First-principles data

Formula & Space group & Case & Functional & Remark & Result \\
\hline
Zn$_{4}$SeS$_{3}$ & P-43m & V$_\text{Se}$ & r2SCAN with HSE06 band edges & - & zero phonon line (hole capture at charge +1) 1.84 eV; relaxation energy (hole capture at charge +1) 1.06 eV; mean phonon energy (hole capture at charge +1) 16 meV; lower bound on the Huang Rhys factor (hole capture at charge +1) 64.5; classical barrier to nonradiative capture (hole capture at charge +1) 0.14 eV; emission peak if radiative (hole capture at charge +1) 0.78 eV \\
lithium tantalum niobium oxide Li$_{2}$TaNbO$_{6}$ & R3 & W$_\text{Ta}$ & r2SCAN with HSE06 band edges & further charges may be stable & zero phonon line (hole capture at charge 0) 4.17 eV; relaxation energy (hole capture at charge 0) 0.74 eV; mean phonon energy (hole capture at charge 0) 74 meV; lower bound on the Huang Rhys factor (hole capture at charge 0) 10.0; classical barrier to nonradiative capture (hole capture at charge 0) 3.96 eV; emission peak if radiative (hole capture at charge 0) 3.43 eV \\
strontium zirconium oxide Sr$_{2}$Zr$_{3}$O$_{8}$ & C2/m & Sr$_\text{i}$ & r2SCAN with HSE06 band edges & further charges may be stable & zero phonon line (hole capture at charge +1) 4.51 eV; relaxation energy (hole capture at charge +1) 1.01 eV; mean phonon energy (hole capture at charge +1) 63 meV; lower bound on the Huang Rhys factor (hole capture at charge +1) 16.2; classical barrier to nonradiative capture (hole capture at charge +1) 3.02 eV; emission peak if radiative (hole capture at charge +1) 3.50 eV \\
CaGe$_{4}$O$_{9}$ & C2 & N$_\text{O}$, 2a position with (x, y, z) = (0, 0.23, 0) & r2SCAN with HSE06 band edges & - & zero phonon line (electron capture at charge 0) 2.66 eV; relaxation energy (electron capture at charge 0) 1.36 eV; mean phonon energy (electron capture at charge 0) 61 meV; lower bound on the Huang Rhys factor (electron capture at charge 0) 22.5; classical barrier to nonradiative capture (electron capture at charge 0) 0.31 eV; emission peak if radiative (electron capture at charge 0) 1.30 eV \\
insoluble anhydrite (CaSO$_{4}$) & - & Cu$_\text{i}$ & r2SCAN with HSE06 band edges & further charges may be stable & zero phonon line (hole capture at charge -1) 5.04 eV; relaxation energy (hole capture at charge -1) 1.90 eV; mean phonon energy (hole capture at charge -1) 50 meV; classical barrier to nonradiative capture (hole capture at charge -1) 1.30 eV; emission peak if radiative (hole capture at charge -1) 3.14 eV; emission width at 300 K (hole capture at charge -1) 0.84 eV \\
ordered In₀.₁₂₅Al₀.₈₇₅N & Cm & indium-site dysprosium & HSE06 hybrid DFT & - & zero phonon line (electron capture at charge +1) 4.23 eV; relaxation energy (electron capture at charge +1) 0.77 eV; mean phonon energy (electron capture at charge +1) 71 meV; lower bound on the Huang Rhys factor (electron capture at charge +1) 10.8; classical barrier to nonradiative capture (electron capture at charge +1) 3.92 eV; emission peak if radiative (electron capture at charge +1) 3.46 eV \\
scandium sulfide Sc$_{2}$S$_{3}$ & C2/m & S$_\text{i}$ & r2SCAN with HSE06 band edges & - & zero phonon line (electron capture at charge +1) 1.63 eV; relaxation energy (electron capture at charge +1) 0.42 eV; mean phonon energy (electron capture at charge +1) 31 meV; lower bound on the Huang Rhys factor (electron capture at charge +1) 13.6; classical barrier to nonradiative capture (electron capture at charge +1) 0.86 eV; emission peak if radiative (electron capture at charge +1) 1.21 eV \\
iridium phosphide IrP$_{2}$ & P2$_{1}$/c & O$_\text{P}$, Wyckoff 4e, x = 0.34, y = 0.62, z = 0.13 & r2SCAN with HSE06 band edges & further charges may be stable & zero phonon line (hole capture at charge 0) 0.78 eV; relaxation energy (hole capture at charge 0) 0.13 eV; mean phonon energy (hole capture at charge 0) 35 meV; lower bound on the Huang Rhys factor (hole capture at charge 0) 3.7; classical barrier to nonradiative capture (hole capture at charge 0) 0.80 eV; emission peak if radiative (hole capture at charge 0) 0.65 eV \\
magnesium zinc sulfide MgZn$_{3}$S$_{4}$ & I-42m & Gd$_\text{Zn}$, Wyckoff position 4d (0, 0.5, 0.25) & r2SCAN with HSE06 band edges & - & zero phonon line (hole capture at charge 0) 3.45 eV; relaxation energy (hole capture at charge 0) 0.57 eV; mean phonon energy (hole capture at charge 0) 27 meV; lower bound on the Huang Rhys factor (hole capture at charge 0) 21.3; classical barrier to nonradiative capture (hole capture at charge 0) 3.59 eV; emission peak if radiative (hole capture at charge 0) 2.87 eV \\
Sr$_{3}$Al$_{3}$Ge$_{2}$SbO$_{14}$ & P321 & Mg$_\text{Al}$ & r2SCAN with HSE06 band edges & further charges may be stable & zero phonon line (electron capture at charge 0) 3.69 eV; relaxation energy (electron capture at charge 0) 1.25 eV; mean phonon energy (electron capture at charge 0) 60 meV; lower bound on the Huang Rhys factor (electron capture at charge 0) 21.0; classical barrier to nonradiative capture (electron capture at charge 0) 1.18 eV; emission peak if radiative (electron capture at charge 0) 2.43 eV \\
chalcopyrite BeSiAs$_{2}$ & - & P$_\text{Si}$ & r2SCAN with HSE06 band edges & - & zero phonon line (hole capture at charge 0) 1.27 eV; relaxation energy (hole capture at charge 0) 0.15 eV; mean phonon energy (hole capture at charge 0) 36 meV; lower bound on the Huang Rhys factor (hole capture at charge 0) 4.1; classical barrier to nonradiative capture (hole capture at charge 0) 2.14 eV; emission peak if radiative (hole capture at charge 0) 1.12 eV \\
Y$_{4}$GeO$_{8}$ & Pnma & Ge$_\text{i}$ & r2SCAN with HSE06 band edges & further charges may be stable & zero phonon line (hole capture at charge +3) 2.53 eV; relaxation energy (hole capture at charge +3) 1.74 eV; mean phonon energy (hole capture at charge +3) 51 meV; classical barrier to nonradiative capture (hole capture at charge +3) 0.09 eV \\